| compound | space group | case | method | remark | result |
|---|---|---|---|---|---|
| amorphous GaZnO_x (Ga/Zn = 1/1) | - | Zn atom (neighbours O at 1.93, 1.97, 1.97 and 2.18 Å; nearest metal Ga at 2.92 Å; 3.25 Å from the defect) at an O vacancy (charge +1; the missing O was bonded to 2 Ga and 1 Zn; nearest metals Zn at 1.9 Å, Ga at 2.1 Å, Ga at 2.3 Å, Ga at 3.2 Å and Zn at 3.2 Å) | HSE06 on r2SCAN geometries | a learned potential made the glass; it may ionize in a larger cell; this form is never the stable one in HSE06 | s-channel spin population in the atom's projector augmented-wave sphere 0.008 electrons; atomic p spin population (PAW sphere) 0.005 electrons; d-orbital spin population in the atom's PAW sphere 0.003 electrons |
| amorphous In-Ga oxide (In:Ga = 3:1) | - | Ga atom (neighbours O at 1.80, 1.83, 1.86 and 2.10 Å; nearest metal In at 2.92 Å; 3.09 Å from the defect) at an O vacancy (charge +2; the missing O was bonded to 2 In and 1 Ga; nearest metals In at 2.5 Å, In at 2.6 Å, Ga at 2.9 Å, Ga at 3.1 Å and In at 3.5 Å) | r2SCAN | such values missed their lab check; a learned potential made the glass | C_Q (e²qQ/h) of ⁷¹Ga 30.3 MHz; asymmetry ηQ of the quadrupole coupling tensor 0.52 |
| hexagonal La2O3 | P-3m1 | Se on O's site, on the 1a site with 6 La + 6 O neighbours at a mean 2.94 Å, in the growth that favours it most, with chemical potentials relative to the elements of -0.25 eV for Se and -1.69 eV for O | r2SCAN with HSE06 band edges | not converged with the cell's size; not checked against measurements | E_f(q = -1, EF = E_VBM) 6.65 eV |
| gas-phase dissociative ionization e⁻ + GeH2Me → GeH2⁺ (as loosely held pieces) + CH3 + 2 e⁻ | - | - | PBE0-D3(BJ)//ωB97X-D3(BJ) | not checked against measurements | thermodynamic threshold (T = 0 K) 11.03 eV |
| amorphous InGaZnO₄ with a low mass density of 5.24 g cm⁻³ | - | O atom (bonded to 1 In and 2 Ga at 1.85 to 2.24 Å), defect-free, quenched sample 7 | HSE06 on r2SCAN geometries | such values missed their lab check; a learned potential made the glass | ¹⁷O QCC (C_Q) 5.22 MHz |
| transition state of the gas-phase abstraction SiH(N(CH3)2)3 + H → Si(N(CH3)2)3 + H2 | - | doublet path | ωB97X-D3(BJ) | - | imaginary frequency magnitude 894 cm⁻¹; Hirshfeld group charge Q of the atoms originating from the first reactant 0.08 e; net unpaired spin population on the atoms from the first reactant 0.47 |
| CaCu₅ | P6/mmm | r2SCAN structure | PBEsol | - | ballistic-limit conductance per cross-sectional area, current crossing the (0001) plane 0.918 ×10¹⁵ S/m²; ballistic-limit conductance per cross-sectional area, current crossing the (10-10) plane 0.664 ×10¹⁵ S/m²; ballistic-limit conductance per cross-sectional area, current crossing the (11-20) plane 0.686 ×10¹⁵ S/m²; ballistic-limit conductance per cross-sectional area, current crossing the (10-11) plane 0.877 ×10¹⁵ S/m² |
| zinc-blende InP | - | cadmium at the indium position (CdIn), charge -1, no free-carrier scattering, 1e20 defects/cm³, 300 K, relaxation-time approximation | r2SCAN + T-matrix and Boltzmann transport | this method missed its lab check on dopants that give free carriers; the defect's scattering is probably a little low | upper cutoff frequency for 50% of the cumulative phonon thermal conductivity 1.3 THz; Λph at 50% cumulative κph 540 nm |
| CCHCH₂CC* dissociation into CCH₂CHC* and C* on Ir(111) | - | - | RPBE//rev-vdW-DF2 | not checked against measurements | ΔE_rxn (species adsorbed separately) -0.26 eV |
| gadolinium-doped wurtzite Al₀.₆₇Sc₀.₃₃N (2.08% of cation sites) | - | stress-free, one quasi-random Al31Sc16GdN48 cell | HSE06 | the same calculation in r2SCAN+rVV10 missed its lab check | electronic dielectric constant in the basal plane 4.81; optical dielectric constant along the c-axis 5.01 |
| C in bcc Mo at the Σ = 3 symmetric tilt boundary, GB plane (111), rotation axis [1-10] | - | one solute atom per 0.69 nm² | RPBE | only its sign in r2SCAN was checked against measurements | Rice-Wang change in work of separation per solute atom, solute at its most stable site on either fracture surface (negative if embrittling) 0.82 eV |
| amorphous 1:3:2 indium-gallium-zinc oxide | - | Ga atom (bonded to 4 O; 3.59 Å from the defect) at interstitial H (charge +1; as a hydroxyl; nearest metals Ga at 2.3 Å, Zn at 2.4 Å, Ga at 3.3 Å, Zn at 3.3 Å and Zn at 3.4 Å) | r2SCAN | not checked against measurements; a learned potential made the glass; without the cell's charged background, about 0.2 eV higher per unit of positive charge; with the core hole its sign may differ | initial-state Ga 1s binding energy relative to the average for gallium in the defect-free film -0.09 eV; defect-induced initial-state shift in the Ga 1s binding energy of the same atom -0.04 eV |
| gas-phase reaction CoCp(CO)(PF3) → CoCp(PF3) + CO | - | - | PBE0-D3(BJ) | - | Co-L bond length in the reactant (L = leaving ligand, bound through C) 1.719 Å; total Mayer-Wiberg bond order to the leaving ligand 0.99; k_rel (relaxed force constant) of the bond undergoing dissociation 366 N/m; q_Bader(leaving ligand) in the reactant -0.20 e; electronic dissociation energy to frozen fragments 175 kJ/mol |
| 2nd TS of Si-O scission in SiO₂ wet etching (etchant HF, water solvent, cluster model Si(OH)₃-OSiH₃) | - | 4 further explicit waters, etchant at 1 mol/L, associative path; at this point: H transfer | ωB97M-V/SMD//B3LYP-D4 | - | bond order (Wiberg) of the Si–O linkage to the departing fragment 0.41; central Si atomic charge (IAO) 1.91 e; IAO partial charge of the leaving oxygen atom -0.90 e |
| pristine Cu(111) | - | reaction [C2H3O2]* + HfCl4 → Cl* + [C2H3O2]HfCl3* at a full inhibitor layer of acetic acid (bound by AcOH → C2H3O2* + ½ H2; 6.7 per nm²), 1.48 nm² cell, gas at 10 Pa | transition-state theory on rev-vdW-DF2//r2SCAN+rVV10 | not checked against measurements; the product can fall back, so it assumes a further step that takes 1 s; with estimated vibrations | log10(r_net / s⁻¹) per site at 150 °C, competing reactions neglected -1.4; log10(r_net / s⁻¹) per site at 250 °C, competing reactions neglected -3.5; log10(r_net / s⁻¹) per site at 350 °C, competing reactions neglected -4.8 |
| gas-phase abstraction Cu(acac)2 + OH → Cu(CH3C(O)CHC(CH2)O)(acac) + H2O | - | acac: acetylacetonate | ωB97M-V//ωB97X-D3(BJ) | this method missed its lab check on transition metals' reaction enthalpies | ΔrH(298 K) -93.7 kJ/mol; reaction Gibbs energy ΔrG at 100 °C and 1 bar -100.2 kJ/mol; reaction Gibbs energy ΔrG at 200 °C and 1 bar -102.2 kJ/mol; reaction Gibbs energy ΔrG at 300 °C and 1 bar -104.4 kJ/mol; reaction Gibbs energy ΔrG at 400 °C and 1 bar -106.6 kJ/mol |
| CH₂ on hydroxylated anatase TiO₂(001) with 4.7 terminal OH per nm² | - | coverage 0.78 per nm², reacted: CH3 (with H from the surface, on O) | rev-vdW-DF2//r2SCAN+rVV10 | not checked against measurements; the real surface's reconstruction is left out; other products may be lower | reactive chemisorption energy, gas-phase reference (negative = exothermic) -3.85 eV |
| amorphous WO3 with 4.1 OH per nm² (a model of tungsten's native oxide) | - | reaction O-[C3H9Si]* + MoCl5 → O-MoCl4* + [C3H9Si]Cl at a full inhibitor layer of (dimethylamino)trimethylsilane (bound by SiMe3(NMe2) + H* → SiC3H9* + C2H7N; 2.7 per nm²), 1.46 nm² cell, gas at 10 Pa | transition-state theory on optB88-vdW//r2SCAN+rVV10 | not checked against measurements; a surface atom is drawn up, over an unknown barrier; an unconfirmed saddle; one patch of a glass that a learned potential made; with estimated vibrations | log10(k/s⁻¹) from the adsorbed state at 400 °C -5.5 |
| gaseous MgCl(NMe2) | - | name: chloro(dimethylamido)magnesium | ωB97M-V without VV10//ωB97X-D3(BJ) | - | μ 1.86 D |
| amorphous GaZnO_x (Ga/Zn = 1/2) | - | Zn atom (bonded to 4 O; 3.91 Å from the defect) at an O vacancy (charge 0; the missing O was bonded to 2 Ga and 1 Zn; nearest metals Ga at 1.6 Å, Ga at 1.6 Å, Zn at 2.9 Å, Zn at 3.4 Å and Zn at 3.4 Å) | r2SCAN | such values missed their lab check; a learned potential made the glass; includes a lasting rearrangement of the glass | electric quadrupole interaction constant C_Q(⁶⁷Zn) -20.3 MHz; asymmetry ηQ of the quadrupole coupling tensor 0.79 |
| LaF₃(0001) surface | - | ligand transfer F* + AlCl(CH3)2 → CH3* + AlFCl(CH3), which hands CH3 to a top La atom (originally bonded to 9 F), 1.33 nm² cell | rev-vdW-DF2//r2SCAN+rVV10 | not checked against measurements | initial-state adsorption energy E_ads (negative values indicate binding) -1.62 eV; ΔE (separated reactants → separated products) 1.03 eV; E(adsorbed products) − E(separated reactants) 0.35 eV; desorption energy (E_des) of the gas-phase product 0.68 eV |
| gaseous Mo(PhEt)(CO)⁻ | - | doublet, anion of: carbonyl(ethylbenzene)molybdenum | B2GP-PLYP-D3(BJ)//ωB97X-D3(BJ) | - | relative electronic energy of the quartet state (doublet = 0) 0.56 eV |
| B-Nb₂O₅ | - | silicon at the niobium position (SiNb) | r2SCAN with HSE06 band edges | this method missed its lab check on levels | no-phonon line energy for electron trapping by the defect in charge state 0 2.81 eV; lattice reorganization energy λ (e⁻ capture, initial q = 0) 0.86 eV; mean energy of the phonons coupled to electron capture by a center of charge 0 62 meV; lower limit on the Huang–Rhys factor for electron capture by a center of charge 0 13.7; classical energy barrier to non-radiative electron capture by the defect in charge state 0 1.12 eV; emission bandwidth at 300 K for electron capture by a center of charge 0 0.60 eV |
| silicon (100) surface, 2×1 dimer reconstruction, with one hydrogen atom on each dimer atom | - | reaction Si-H* + Ru(tmm)(CO)3 → Si-Ru(CO)3(tmm·H)* (Ru(tmm)(CO)3 = tricarbonyl(trimethylenemethane)ruthenium) at a full inhibitor layer of butylphosphonic acid (bound by BuPO3H2 + H* → PC4H10O3* + H2; 5.1 per nm²), less one molecule per cell,, 1.18 nm² cell | HSE06-D3(BJ)//r2SCAN+rVV10 | not checked against measurements; a surface atom is drawn up, over an unknown barrier; from a constrained structure, not a true saddle; other bonds change too | energy of the transition state with respect to the separated reactants 5.79 eV; activation energy from the adsorbed state 6.33 eV; inhibitor-induced shift in transition-state energy (inhibited minus uninhibited surface, each at its best site) 4.69 eV |
| α-cristobalite SiO₂(101) with a single-silanol density of 4.9 nm⁻² | - | band of the Si-O stretch of OH bonded to Si (mixed with the motion of the slab's own bonds; the higher in wavenumber of 2 such; one mode per cell) at the reacting site after the step Hf-O-H* + ZrCl4 → Hf-O-ZrCl3* + HCl (earlier: HfCl4 binds at O-H and loses Cl as HCl, then H2O replaces the grafted group's Cl with OH, releasing HCl (three times)), 1.6 nm² cell | rev-vdW-DF2 | the product may have lower forms | mean length of the bonds involved in the stretch 1.629 Å |
| the gas-phase dissociation VOCl3 → VCl3 + O | - | - | ωB97M-V//ωB97X-D3(BJ) | not checked against measurements; unsure, as CCSD(T) disagrees | D_0 5.06 eV |
| Ru + Te system (two neutral atoms in free space) | - | lowest electronic state found, relative to the separate atoms | scalar-relativistic Hartree-Fock | not checked against measurements | two-body interaction energy at 0.8 Å separation 648.3 eV; two-body interaction energy at 0.9 Å separation 411.2 eV; two-body interaction energy at 1 Å separation 268.0 eV; two-body interaction energy at 1.1 Å separation 176.9 eV; two-body interaction energy at 1.2 Å separation 117.5 eV; two-body interaction energy at 1.3 Å separation 77.69 eV |
| the reaction CNHC* → CNC* + H* on Ni(111) | - | - | rev-vdW-DF2 | this method missed its lab check | forward barrier Ea,fwd, referenced to the adsorbed reactant 1.25 eV |
| bare W(110) | - | full inhibitor layer of trimethoxy(propyl)silane (bound by Si(nPr)(OMe)3 → SiC5H13O2* + CH2O* + ½ H2), 1.48 nm² cell, 2.0 molecules per nm² | r2SCAN+rVV10 | - | maximum pinhole diameter after loss of the most weakly bound molecule 5.0 Å; van der Waals footprint of the molecules as a fraction of the surface area 0.98; diameter of the widest gap between adsorbed molecules 0.8 Å; average elevation of the molecules' outermost atoms above the surface 6.3 Å |
| vanadium on W's site beside C on S's site in free-standing monolayer 2H-WS2 | - | - | HSE06 | such sites, shapes and spins missed their lab check | nearest-neighbor distance of the V atom (to C) in the 0 charge state 2.00 Å; Bader charge of V for the defect in charge state 0 1.48 e; nearest-neighbor distance of the C atom (to V) in the 0 charge state 2.00 Å; Bader charge of C for the defect in charge state 0 -0.97 e; M_tot (spin only, q = -1) 0.0 Bohr magnetons; nearest-neighbor distance of the V atom (to C) in the -1 charge state 1.93 Å |
| a regular As-As bond near the interface of Al2O3 on As-terminated In0.5Ga0.5As(001) | - | 1.2 Å into the In0.5Ga0.5As from interface 2, the lower As-terminated (001) face of In0.5Ga0.5As against Al2O3, at a site bonded to 1 Al + 1 As + 1 Ga + 1 In | r2SCAN | one site in one model; one charge is only metastable; a lower state of another sort isn't counted; includes a wider rearrangement of the stack; the same calculation in HSE06 missed its lab check | Et − Ev (+1/0), In₀.₅Ga₀.₅As -0.40 eV |
| O vacancy with added 2 H near the interface of Al2O3 on Si(001) | - | 0.2 Å into the amorphous Al2O3 from interface 1, the upper (001) face of Si against Al2O3 | HSE06 | one site in one model; shallow levels aren't counted; the passivant doesn't stay bonded at the defect; includes a wider rearrangement of the stack; its depth differs with its charge | energetically favored charge state with EF at the VBM of silicon 2 e; q(EF = EC), Si 0.00 e |